Relaxed structures from a DFT study of the Ga vacancy at the P core of the Lomer edge dislocation in GaP (F-43m)

They can include metastable forms and reference structures, such as a clean host or a free molecule. Learned potentials proposed many of the starting structures, and made any amorphous part.

The defect in the dipole's cell (Ga279P280, charge -1), relaxed in r2SCAN:
559
Lattice="19.1433 -19.3605 -1.9294 19.1434 19.3605 1.9258 0 0 15.4207" pbc="T T T"
Ga 19.173 -17.29 -0.012
P 21.197 -15.913 -0.006
P 17.4 -15.818 0.008
Ga 19.672 -11.764 -0.004
Ga 23.506 -11.803 -0.004
Ga 15.911 -11.683 -0.007
Ga 12.149 -11.52 -0.008
P 25.499 -10.457 -0.003
P 21.606 -10.382 -0.004
P 10.208 -10.257 -0.003
P 14.077 -10.262 -0.005
P 17.821 -10.34 -0.005
Ga 8.286 -6.418 0
Ga 12.125 -6.416 -0.003
Ga 15.883 -6.311 -0.005
Ga 19.608 -6.222 -0.004
Ga 23.474 -6.198 -0.004
Ga 27.414 -6.108 -0.003
Ga 31.309 -6.11 -0.003
P 10.202 -5.166 0
P 6.449 -5.024 0.001
P 13.96 -5.025 -0.003
P 17.666 -4.842 -0.003
P 21.479 -4.827 -0.003
P 25.371 -4.765 -0.003
P 33.318 -4.757 -0.001
P 29.356 -4.65 -0.003
Ga 8.998 -1.196 0
Ga 11.422 -1.197 0.003
Ga 5.329 -0.786 0
Ga 15.097 -0.791 -0.001
Ga 1.466 -0.697 0
Ga 18.953 -0.712 -0.002
Ga 22.843 -0.663 -0.002
Ga 35.793 -0.591 -0.002
Ga 26.833 -0.548 -0.003
P 31.478 -1.866 1.793
Ga 31.005 2.442 1.787
P 18.77 -18.639 1.915
Ga 17.603 -14.491 1.931
Ga 21.405 -14.55 1.922
P 23.415 -13.202 1.923
P 19.558 -13.123 1.929
P 15.824 -13.004 1.919
Ga 10.207 -8.969 1.924
Ga 14.075 -8.972 1.921
Ga 17.833 -9.001 1.922
Ga 21.615 -8.993 1.924
Ga 25.499 -9.02 1.923
Ga 29.354 -9.028 1.926
P 8.268 -7.707 1.928
P 12.141 -7.705 1.924
P 15.951 -7.626 1.923
P 19.697 -7.592 1.924
P 23.542 -7.608 1.924
P 27.421 -7.565 1.922
Ga 10.204 -3.889 1.928
Ga 6.566 -3.716 1.93
Ga 13.846 -3.716 1.924
Ga 17.477 -3.484 1.925
Ga 21.303 -3.449 1.924
Ga 25.263 -3.354 1.92
Ga 33.339 -3.311 1.918
P 8.448 -2.433 1.928
P 11.961 -2.439 1.933
P 4.909 -2.125 1.925
P 15.503 -2.13 1.927
P 19.291 -2.064 1.925
P 23.155 -2.031 1.923
P 35.502 -2.016 1.905
P 27.182 -1.931 1.918
Ga 7.871 1.834 1.926
Ga 12.553 1.83 1.929
Ga 3.895 2.019 1.925
Ga 16.53 2.013 1.928
Ga 20.393 2.062 1.926
Ga 24.183 2.121 1.919
Ga 34.591 2.141 1.861
Ga 27.704 2.58 1.905
P 10.212 2.982 1.927
P 6.001 3.328 1.924
P 14.423 3.325 1.929
P 18.373 3.442 1.928
P 22.194 3.498 1.927
P 32.923 3.732 1.914
P 25.759 3.781 1.928
P 29.401 4.077 1.913
Ga 8.276 7.42 1.926
Ga 12.145 7.42 1.928
Ga 16.056 7.557 1.928
Ga 19.892 7.592 1.928
Ga 23.641 7.692 1.927
Ga 27.414 7.841 1.922
P 10.209 8.881 1.927
P 14.063 8.903 1.928
P 17.957 8.974 1.929
P 21.73 9.029 1.928
P 25.482 9.096 1.927
Ga 23.668 13.052 1.928
Ga 16.065 13.176 1.928
Ga 19.934 13.152 1.928
P 18.064 14.544 1.927
P 21.884 14.525 1.926
Ga 29.483 -3.213 1.953
Ga 19.153 -17.303 3.844
P 17.351 -15.865 3.846
P 21.177 -15.92 3.847
Ga 15.907 -11.682 3.845
Ga 12.148 -11.518 3.849
P 17.819 -10.341 3.849
Ga 15.882 -6.311 3.85
P 25.367 -4.768 3.848
P 33.329 -4.769 3.841
Ga 1.446 -0.706 3.848
Ga 22.847 -0.667 3.849
Ga 31.847 -0.662 3.764
Ga 35.818 -0.661 3.827
Ga 26.809 -0.581 3.833
P 3.512 0.669 3.849
P 24.664 0.791 3.85
P 34.014 0.805 3.808
P 28.235 1.302 3.841
P 30.476 1.281 3.831
Ga 33.03 5.059 3.825
Ga 29.365 5.332 3.828
P 27.432 6.558 3.847
P 31.284 6.567 3.848
Ga 18.214 15.937 3.847
P 20.254 17.304 3.848
Ga 19.67 -11.765 3.855
Ga 23.502 -11.804 3.851
P 25.496 -10.459 3.851
P 21.604 -10.383 3.853
P 10.207 -10.256 3.852
P 14.075 -10.261 3.85
Ga 8.286 -6.419 3.855
Ga 12.124 -6.417 3.852
Ga 19.606 -6.223 3.851
Ga 23.47 -6.2 3.85
Ga 27.391 -6.133 3.859
Ga 31.315 -6.126 3.859
P 10.203 -5.166 3.855
P 6.45 -5.024 3.856
P 13.959 -5.025 3.853
P 17.665 -4.841 3.852
P 21.477 -4.827 3.852
P 29.339 -4.686 3.858
Ga 8.995 -1.194 3.856
Ga 11.42 -1.195 3.859
Ga 5.317 -0.786 3.854
Ga 15.098 -0.791 3.854
Ga 18.956 -0.713 3.853
P 7.425 0.511 3.851
P 12.992 0.507 3.858
P 16.9 0.666 3.855
P 20.776 0.716 3.853
Ga 10.21 4.455 3.855
Ga 6.16 4.716 3.852
Ga 14.26 4.713 3.856
Ga 18.159 4.809 3.855
Ga 21.973 4.854 3.854
Ga 25.657 5.094 3.852
P 8.252 5.968 3.854
P 12.167 5.967 3.855
P 16.149 6.156 3.856
P 20.012 6.224 3.856
P 23.719 6.372 3.856
Ga 14.062 10.342 3.856
Ga 17.94 10.369 3.855
Ga 21.716 10.369 3.856
Ga 25.481 10.388 3.854
P 23.603 11.736 3.855
P 12.137 11.794 3.854
P 16.015 11.753 3.853
P 19.854 11.776 3.854
Ga 22.071 15.885 3.854
Ga 34.506 2.095 5.746
P 18.768 -18.642 5.778
Ga 21.395 -14.555 5.776
Ga 17.578 -14.518 5.777
P 23.407 -13.207 5.776
P 19.541 -13.139 5.776
P 15.829 -12.998 5.777
Ga 10.207 -8.97 5.781
Ga 14.074 -8.972 5.778
Ga 17.83 -9.002 5.777
Ga 21.614 -8.991 5.778
Ga 25.492 -9.029 5.781
P 8.268 -7.707 5.783
P 12.14 -7.705 5.78
P 15.95 -7.625 5.778
P 19.695 -7.593 5.778
P 23.541 -7.609 5.778
P 27.415 -7.578 5.783
Ga 10.205 -3.888 5.782
Ga 6.567 -3.716 5.785
Ga 13.846 -3.715 5.779
Ga 17.477 -3.484 5.78
Ga 21.302 -3.451 5.779
Ga 25.247 -3.37 5.776
Ga 33.447 -3.38 5.771
Ga 29.374 -3.244 5.774
P 8.448 -2.433 5.783
P 11.962 -2.437 5.788
P 4.909 -2.126 5.781
P 15.504 -2.13 5.782
P 19.293 -2.064 5.781
P 23.155 -2.031 5.779
P 35.531 -2.024 5.771
P 27.167 -1.928 5.775
P 31.535 -1.93 5.778
Ga 7.863 1.832 5.78
Ga 12.553 1.829 5.784
Ga 3.881 2.014 5.778
Ga 16.531 2.013 5.782
Ga 20.395 2.06 5.781
Ga 24.183 2.116 5.777
Ga 30.998 2.548 5.755
Ga 27.705 2.569 5.768
P 10.208 2.981 5.782
P 5.991 3.325 5.778
P 14.423 3.324 5.784
P 18.375 3.441 5.783
P 22.196 3.496 5.782
P 25.761 3.774 5.779
P 32.935 3.766 5.773
P 29.358 4.115 5.775
Ga 8.274 7.417 5.782
Ga 12.145 7.417 5.783
Ga 16.058 7.555 5.784
Ga 19.893 7.591 5.783
Ga 23.641 7.692 5.783
Ga 27.416 7.84 5.774
P 10.208 8.877 5.782
P 14.063 8.9 5.782
P 17.958 8.973 5.782
P 21.731 9.03 5.784
P 25.483 9.095 5.78
Ga 23.67 13.052 5.784
Ga 16.078 13.163 5.781
Ga 19.937 13.15 5.78
P 18.067 14.545 5.775
P 21.886 14.524 5.781
Ga 19.152 -17.303 7.713
P 17.35 -15.864 7.708
P 21.177 -15.92 7.705
Ga 19.669 -11.766 7.698
Ga 23.499 -11.809 7.704
Ga 15.907 -11.682 7.71
Ga 12.148 -11.518 7.711
P 25.492 -10.466 7.705
P 21.603 -10.384 7.701
P 10.207 -10.256 7.709
P 14.075 -10.261 7.706
P 17.819 -10.341 7.705
Ga 8.287 -6.419 7.711
Ga 12.125 -6.416 7.707
Ga 15.882 -6.311 7.706
Ga 19.606 -6.223 7.706
Ga 23.467 -6.204 7.707
Ga 27.388 -6.134 7.707
Ga 31.318 -6.135 7.708
P 10.203 -5.166 7.71
P 6.45 -5.024 7.711
P 13.959 -5.025 7.708
P 17.666 -4.841 7.707
P 21.478 -4.827 7.707
P 25.366 -4.769 7.707
P 33.335 -4.774 7.709
P 29.349 -4.671 7.708
Ga 8.995 -1.193 7.711
Ga 11.42 -1.194 7.714
Ga 5.316 -0.787 7.71
Ga 15.098 -0.791 7.71
Ga 1.447 -0.71 7.709
Ga 18.957 -0.714 7.709
Ga 22.847 -0.67 7.708
Ga 35.835 -0.674 7.706
Ga 26.804 -0.584 7.707
Ga 31.899 -0.593 7.707
P 7.423 0.51 7.707
P 12.992 0.508 7.713
P 3.509 0.668 7.706
P 16.901 0.666 7.71
P 20.777 0.715 7.709
P 24.666 0.789 7.709
P 34.025 0.794 7.705
P 28.23 1.301 7.706
P 30.47 1.294 7.707
Ga 10.208 4.452 7.709
Ga 6.154 4.713 7.706
Ga 14.26 4.712 7.711
Ga 18.16 4.807 7.711
Ga 21.975 4.853 7.71
Ga 25.661 5.089 7.708
Ga 33.038 5.074 7.705
Ga 29.354 5.351 7.706
P 8.249 5.964 7.708
P 12.167 5.964 7.71
P 16.15 6.154 7.711
P 20.014 6.223 7.711
P 23.722 6.369 7.71
P 27.423 6.569 7.708
P 31.283 6.569 7.705
Ga 10.209 10.323 7.711
Ga 14.067 10.333 7.712
Ga 17.945 10.364 7.711
Ga 21.717 10.37 7.71
Ga 25.483 10.385 7.71
P 16.019 11.747 7.709
P 23.605 11.734 7.71
P 12.139 11.784 7.711
P 19.854 11.777 7.709
Ga 18.24 15.917 7.704
Ga 22.074 15.883 7.709
P 20.257 17.303 7.705
P 18.769 -18.639 9.642
Ga 21.404 -14.551 9.632
Ga 17.602 -14.491 9.624
P 23.413 -13.204 9.632
P 19.558 -13.123 9.624
P 15.824 -13.004 9.636
Ga 10.207 -8.97 9.638
Ga 14.075 -8.972 9.635
Ga 17.833 -9.001 9.632
Ga 21.613 -8.995 9.631
Ga 25.492 -9.03 9.631
P 8.268 -7.707 9.638
P 12.141 -7.705 9.635
P 15.951 -7.626 9.633
P 19.696 -7.592 9.633
P 23.54 -7.611 9.634
P 27.415 -7.578 9.631
Ga 10.206 -3.888 9.637
Ga 6.568 -3.716 9.64
Ga 13.846 -3.716 9.634
Ga 17.477 -3.484 9.635
Ga 21.302 -3.451 9.636
Ga 25.247 -3.371 9.638
Ga 33.448 -3.379 9.646
Ga 29.373 -3.244 9.64
P 8.448 -2.433 9.638
P 11.962 -2.437 9.642
P 4.91 -2.125 9.637
P 15.504 -2.13 9.637
P 19.293 -2.064 9.637
P 23.155 -2.031 9.637
P 35.532 -2.024 9.643
P 27.167 -1.928 9.64
P 31.535 -1.93 9.638
Ga 7.863 1.832 9.635
Ga 12.553 1.829 9.639
Ga 3.881 2.014 9.636
Ga 16.531 2.012 9.638
Ga 20.395 2.06 9.638
Ga 24.183 2.117 9.64
Ga 27.705 2.569 9.645
P 10.208 2.98 9.637
P 5.99 3.325 9.634
P 14.424 3.324 9.64
P 18.375 3.441 9.639
P 22.196 3.496 9.638
P 25.761 3.775 9.636
P 32.935 3.767 9.637
P 29.357 4.116 9.638
Ga 8.272 7.413 9.636
Ga 12.145 7.413 9.638
Ga 16.06 7.552 9.639
Ga 19.894 7.59 9.639
Ga 23.641 7.693 9.636
Ga 27.416 7.84 9.642
P 10.207 8.872 9.637
P 14.065 8.896 9.638
P 17.959 8.971 9.639
P 21.73 9.03 9.638
P 25.483 9.095 9.639
Ga 19.942 13.146 9.638
Ga 23.671 13.051 9.638
Ga 16.089 13.153 9.638
P 18.072 14.542 9.637
P 21.887 14.524 9.637
Ga 34.506 2.095 9.664
Ga 30.998 2.549 9.657
P 17.4 -15.818 11.546
Ga 19.172 -17.291 11.57
P 21.196 -15.913 11.559
Ga 19.672 -11.764 11.557
Ga 23.504 -11.804 11.56
Ga 15.911 -11.683 11.563
Ga 12.149 -11.52 11.568
P 25.498 -10.459 11.562
P 21.605 -10.382 11.559
P 10.207 -10.257 11.565
P 14.077 -10.262 11.561
P 17.821 -10.339 11.559
Ga 8.287 -6.419 11.566
Ga 12.125 -6.416 11.563
Ga 15.883 -6.312 11.56
Ga 19.606 -6.223 11.561
Ga 23.469 -6.202 11.562
Ga 27.391 -6.134 11.555
Ga 31.315 -6.126 11.557
P 10.202 -5.166 11.565
P 6.449 -5.024 11.566
P 13.96 -5.025 11.562
P 17.666 -4.842 11.562
P 21.477 -4.827 11.563
P 25.366 -4.769 11.566
P 33.328 -4.767 11.577
P 29.339 -4.686 11.557
Ga 8.996 -1.194 11.565
Ga 11.42 -1.195 11.568
Ga 5.318 -0.786 11.566
Ga 15.098 -0.791 11.565
Ga 1.446 -0.705 11.571
Ga 18.956 -0.713 11.565
Ga 22.847 -0.667 11.568
Ga 31.848 -0.658 11.65
Ga 35.818 -0.661 11.587
Ga 26.809 -0.581 11.582
P 7.425 0.511 11.563
P 12.991 0.507 11.568
P 3.513 0.669 11.564
P 16.9 0.666 11.566
P 20.776 0.716 11.565
P 24.664 0.791 11.567
P 34.015 0.806 11.602
P 28.234 1.302 11.571
P 30.475 1.283 11.582
Ga 10.21 4.453 11.564
Ga 6.159 4.714 11.561
Ga 14.26 4.712 11.567
Ga 18.159 4.808 11.567
Ga 21.974 4.854 11.566
Ga 25.657 5.094 11.564
Ga 33.03 5.059 11.585
Ga 29.365 5.333 11.586
P 8.252 5.965 11.564
P 12.167 5.964 11.566
P 16.149 6.154 11.567
P 20.013 6.223 11.566
P 23.719 6.373 11.563
P 27.432 6.559 11.569
P 31.284 6.568 11.563
Ga 10.209 10.323 11.563
Ga 14.067 10.333 11.564
Ga 17.944 10.364 11.567
Ga 21.717 10.369 11.567
Ga 25.481 10.388 11.566
P 16.019 11.748 11.568
P 23.603 11.736 11.566
P 12.139 11.784 11.564
P 19.854 11.777 11.567
Ga 18.241 15.918 11.57
Ga 22.075 15.883 11.566
P 20.258 17.303 11.565
P 18.799 -18.634 13.489
Ga 17.606 -14.49 13.488
Ga 21.409 -14.547 13.487
P 23.418 -13.2 13.488
P 19.562 -13.121 13.487
P 15.828 -13.002 13.488
Ga 10.207 -8.969 13.492
Ga 14.076 -8.972 13.489
Ga 17.834 -9.001 13.488
Ga 21.615 -8.993 13.488
Ga 25.499 -9.02 13.49
Ga 29.354 -9.028 13.489
P 8.267 -7.706 13.493
P 12.141 -7.705 13.49
P 15.952 -7.626 13.488
P 19.697 -7.592 13.489
P 23.542 -7.608 13.49
P 27.421 -7.565 13.492
Ga 10.205 -3.889 13.493
Ga 6.567 -3.717 13.495
Ga 13.846 -3.716 13.489
Ga 17.477 -3.484 13.49
Ga 21.303 -3.449 13.491
Ga 25.263 -3.355 13.494
Ga 33.343 -3.31 13.503
Ga 29.479 -3.213 13.462
P 8.447 -2.433 13.493
P 11.962 -2.439 13.497
P 4.91 -2.125 13.493
P 15.503 -2.13 13.493
P 19.291 -2.064 13.492
P 23.155 -2.031 13.493
P 35.503 -2.015 13.509
P 27.181 -1.931 13.497
Ga 7.871 1.834 13.491
Ga 12.553 1.829 13.495
Ga 3.895 2.018 13.491
Ga 16.53 2.013 13.493
Ga 20.393 2.062 13.493
Ga 24.183 2.121 13.498
Ga 27.703 2.58 13.507
P 10.211 2.982 13.492
P 6.001 3.328 13.489
P 14.423 3.325 13.495
P 18.373 3.441 13.494
P 22.194 3.498 13.493
P 32.923 3.733 13.495
P 25.758 3.782 13.488
P 29.4 4.078 13.5
Ga 8.275 7.417 13.491
Ga 12.145 7.417 13.493
Ga 16.058 7.555 13.494
Ga 19.892 7.591 13.494
Ga 23.641 7.692 13.493
Ga 27.414 7.841 13.494
P 10.209 8.877 13.493
P 14.063 8.9 13.494
P 17.958 8.973 13.495
P 21.73 9.029 13.494
P 25.481 9.096 13.493
Ga 19.938 13.15 13.496
Ga 23.67 13.051 13.494
Ga 16.078 13.164 13.496
P 18.067 14.545 13.499
P 21.886 14.524 13.493
P 31.477 -1.866 13.618
Ga 34.591 2.143 13.55
Ga 31.005 2.443 13.626
P 7.433 0.512 15.418
P 12.991 0.507 15.424
P 3.529 0.672 15.417
P 16.897 0.666 15.421
P 20.771 0.717 15.42
P 24.658 0.789 15.419
P 34.044 0.885 15.415
P 30.472 0.997 15.416
P 28.249 1.322 15.416
Ga 10.211 4.455 15.42
Ga 6.163 4.716 15.417
Ga 14.26 4.713 15.422
Ga 18.158 4.809 15.421
Ga 21.972 4.855 15.421
Ga 25.658 5.092 15.418
Ga 33.038 5.053 15.416
Ga 29.358 5.331 15.417
P 8.254 5.968 15.419
P 12.168 5.967 15.421
P 16.148 6.156 15.422
P 20.012 6.224 15.422
P 23.719 6.371 15.42
P 27.429 6.561 15.418
P 31.285 6.561 15.416
Ga 14.062 10.342 15.42
Ga 17.94 10.369 15.422
Ga 21.716 10.369 15.422
Ga 25.481 10.388 15.42
P 23.603 11.736 15.421
P 12.137 11.794 15.42
P 16.015 11.753 15.424
P 19.853 11.776 15.422
Ga 18.215 15.937 15.427
Ga 22.071 15.885 15.421
P 20.254 17.305 15.423
